Calculated properties

According to WC, Tl<sub>2</sub>Ga<sub>2</sub>SbBi<sub>3</sub> in Pm, #6 (-2.4% equibiaxial strain in (001)) has a calculated band gap of 0.00 eV.
At the PBE0 level, Sn7Si in P3m1 (+1.5% biaxial strain in the (10-10) plane) shows a calculated band gap of 0.29 eV.
At the HSE06 level, Ba<sub>2</sub>HfZrO<sub>6</sub> in P4/mmm, #123 shows a calculated band gap of 4.77 eV.
According to PBE, InYAl<sub>2</sub>N<sub>4</sub> in P-42m, #111 (+1.5% equibiaxial strain in (110)) has a calculated band gap of 1.22 eV.
According to AM05, Pb<sub>3</sub>SeTe<sub>2</sub> in P-3m1, #164 has a calculated band gap of 0.66 eV.
At the PBE+D3(BJ) level, trigonal Ga4TeSeS2 in P3m1 (ε_biax = -3% in the (0001) plane) (remark: doubtful: the gap is so narrow that the bands may be crossed or inverted) shows a calculated band gap of 0.13 eV.
According to HSE06@PBE, Ga8SnGeO16 in P-1 (-3% biaxial strain in the (010) plane) has a calculated band gap of 4.23 eV.
According to PBE, SnCd<sub>2</sub>Se<sub>3</sub> in I4/mmm, #139 (+2.4% equibiaxial strain in (100)) has a calculated band gap of 0.00 eV.